DFT results

| Crystal | Symmetry | System | Functional | Remark | Result |
|---|---|---|---|---|---|
| gas-phase protolysis Ni(tmeda)Cl2 + CH3CH(CH3)OH → Ni(CH3CH(CH3)O)(tmeda)Cl + HCl | - | tmeda: tetramethylethylenediamine | ωB97X-D3(BJ) | - | Ni-O bond length in the first product (bond formed by the reaction) 1.87 Å; MBO(Ni–O) for the new bond in the first product 0.73; Ni Hirshfeld charge (first product) 0.30 e; r(H–Cl) for the bond formed in the second product 1.28 Å; Mayer bond order of the new H-Cl bond in the second product 0.99 |
| h-BN | P63/mmc | N on B's site, at the measured lattice, charge -1, spin 1/2, about Cs symmetry, nucleus: B with 3 N at 1.38 to 1.48 Å, 2.84 Å from the atom with the most spin, mean of 2 alike | hybrid DFT (HSE06) | a lower, rearranged state exists | ¹¹B quadrupolar coupling constant CQ 3.61 MHz; η 0.50; Voronoi atomic spin population ρ 0.016 electrons; local p-channel spin population (PAW-sphere projection) 0.007 electrons |
| a regular Ge-Ge bond with added N near the interface of GeO2 on Ge(001) | - | 1.1 Å into the Ge from interface 1 | hybrid DFT (HSE06) | one site in one model; shallow levels aren't counted; the defect moves or rebonds away from this site; a nearby site is lower; a lower state of another sort isn't counted; includes a wider rearrangement of the stack | stable charge state at the Ge VBM 1 e; equilibrium charge state at EF = EC in Ge -1 e |
| MoO2F2 + TiCl4 → MoO2ClF + TiCl3F (gas-phase ligand exchange) | - | - | ωB97X-D3(BJ) | - | Mo–F bond distance (reacting bond, first reactant) 1.84 Å; Mayer bond index for the Mo-F bond that reacts in the first reactant 0.82; Hirshfeld atomic charge on molybdenum in reactant 1 1.10 e; d(Ti–Cl) of the reacting bond in the second reactant 2.16 Å; MBO(Ti–Cl) for the reacting bond in the second reactant 1.20; charge on the titanium centre in the second reactant by Hirshfeld partitioning 0.42 e |
| the reaction SiH3CH3* → CH3* + SiH3* on Si-terminated tetragonal MoSi2(112) precovered with 3.6 (Cp) per nm² | - | 1.65 nm² cell | r²SCAN+rVV10//rev-vdW-DF2 | the same calculation in rev-vdW-DF2 missed its lab check on clean surfaces' barriers; the barrier may be too high, as the path starts above the reactants' lowest state; the layer rearranges into a higher form than its reference, and a lower one may exist; the search may have missed a lower arrangement of the layer | barrier height from the adsorbed reactant to the transition state 2.61 eV; energy of the activated complex relative to the reactant in the gas phase 2.30 eV |
| charge-compensated Y-doped tetragonal HfO2 (P42/nmc) with Y on 6.25% of cation sites and vacancies on 1.56% of O sites | - | in-plane lattice fixed to the polar phase's (111) plane at +2% biaxial strain, most stable orientation of this phase, one Hf30Y2O63 special quasirandom structure | DFT (PBEsol) | the same calculation in r2SCAN+rVV10 missed its lab check; the tetragonal cell is distorted, and is tetragonal only on average | relative energy with respect to the ferroelectric Pca2_1 film 9.0 meV per formula unit |
| hydroxylated monoclinic HfO2(-111) with 2.3 terminal and 2.3 bridging OH/nm² | - | reaction O-SiH2(NHtBu)* + H2O → O-SiH2(OH)* + tBuNH2 (co-reactant's ligand exchange; following O-H* + SiH2(NHtBu)2 → O-SiH2(NHtBu)* + tBuNH2; the grafted Si is bonded to two O of the surface), 1.31 nm² surface cell | transition-state theory on r²SCAN+rVV10 | this method missed its lab check on barriers; a higher saddle may lie on the way; the barrier may be largely the molecule's release from another site | common logarithm of the barrier-crossing frequency per free site, in s⁻¹, from the gas at 1 Torr and 400 °C -3.2; log k (base 10, s⁻¹) referenced to the adsorbed state, T = 100 °C -13.9; log k (base 10, s⁻¹) referenced to the adsorbed state, T = 200 °C -8.2; log k (base 10, s⁻¹) referenced to the adsorbed state, T = 300 °C -4.5; log k (base 10, s⁻¹) referenced to the adsorbed state, T = 400 °C -1.9 |
| Si2H6* → SiH3SiH2* + H* on Ru/Si-terminated CsCl-type RuSi(110) with 14.4 Si/nm² preadsorbed | - | surface cell area 0.97 nm² | RPBE//rev-vdW-DF2 | the reactant is unbound in this method, so this means little | barrier height from the adsorbed reactant to the transition state 0.83 eV |
| CH2C adsorbed on Al-terminated Al3Ti(110) precovered with 10.7 C per nm² | - | 1.4 nm² cell | rev-vdW-DF2 | the surface itself rearranges; the layer rearranges into a lower form than its reference; the layer has a lower arrangement that the search missed; may include a further rebuilding of the surface | shortest C-Al distance (adsorbate C, surface Al) 2.00 Å; shortest C-Ti distance (adsorbate C, surface Ti) 2.10 Å; carbon–carbon bond length in the adsorbate 1.48 Å; longest intra-adsorbate C-H bond length 1.12 Å |
| Al(CH3)3 adsorbed on Rh(111) precovered with 11.9 Al per nm² | - | 1.01 nm² cell | r²SCAN+rVV10//rev-vdW-DF2 | the same calculation in rev-vdW-DF2 missed its lab check on clean surfaces; an adsorbed state may be short-lived; the search may have missed a lower arrangement of the layer; the slab's lower magnetic state isn't used | adsorption energy E_ads (negative = bound) -0.64 eV |
| C on Si's site with added H near the interface of nitrided SiO2 on the polar faces of 4H-SiC | - | d = 3.2 Å into 4H-SiC, interface 1, 4H-SiC (0001) (Si face)/nitrided SiO2 | DFT (r2SCAN) | one site in one model; the passivant doesn't stay bonded at the defect; this method missed its lab check | C–H separation at charge state +1 1.108 Å; C-H stretch harmonic vibrational frequency in the +1 charge state 2847 cm^-1; anharmonic ν(C-H), q = +1 2670 cm^-1; harmonic C–²H stretching frequency, charge state +1 2090 cm^-1; anharmonic C-D stretch wavenumber at charge state +1 1996 cm^-1 |
| amorphous InGaO_x (In/Ga = 1/2) | - | Ga atom (bonded to 4 O; 3.10 Å from the defect) at an O vacancy (charge +2; the missing O was bonded to 3 Ga; nearest metals Ga at 1.9 Å, Ga at 2.1 Å, Ga at 2.4 Å, Ga at 3.1 Å and In at 3.3 Å) | HSE06 on r²SCAN geometries | such values missed their lab check; a learned potential made the glass | ⁷¹Ga NMR quadrupolar coupling parameter C_Q 11.8 MHz |
| monolayer of MoS2, then modified (S replaced by 2 O: 8.6 per nm²) | - | recoil ejection of MoO from the surface, MoO (bridging ligands included) kicked normal to and out of the surface, 3 Mo-S, 3 Mo-O and 1 O-Mo bonds to the surface, Mo lying 3.35 Å below the top atom, 1.40 nm² lateral cell, 0 K | DFT (r2SCAN) | on a coarse k-mesh that may miss the band edges | calculated band-gap energy of the slab before the impulse is applied 0.80 eV |
| clean Si(001)-2×1 | - | reaction SiH2Br2(g) → SiH2Br* + Br* (dissociative adsorption; the two halves go to the two atoms of one dimer) at whichever two nearby dimer atoms give the lowest path (bare Si and bare Si), 2.36 nm² cell | rev-vdW-DF2//r²SCAN+rVV10 | not checked against measurements | precursor-state adsorption energy before reaction (negative = bound) -0.62 eV |
| O vacancy with added NH near the interface of amorphous Al2O3 on amorphous InGaZnO4 | - | within non-crystalline Al2O3, 0.6 Å from interface no. 1 | DFT (r2SCAN) | one site in one model; a lower structure may be missing; the passivant doesn't stay bonded at the defect; its depth differs with its charge; not checked against measurements | energy released on attaching a gas-phase NH radical with EF midway between the VBM and CBM of amorphous InGaZnO4 1.70 eV; binding energy relative to an isolated NH radical (positive if bound) with the Fermi level at the conduction band minimum of amorphous InGaZnO4 3.21 eV |
| HCHO* → CH2* + O* on Ru(0001) at a precoverage of 1.3 COD per nm² | - | 1.59 nm² cell, cod: 1,5-cyclooctadiene | RPBE//rev-vdW-DF2 | any barrier to entering the layer is left out | energy of the activated complex relative to the reactant in the gas phase 0.29 eV |